[PET-MAD, by classical dynamics] AlBe4O4N (R-3m), temperature: 2400: mean CLTE, 300 K to 2400 K (MD, universal potential) = 13.5 10⁻⁶/K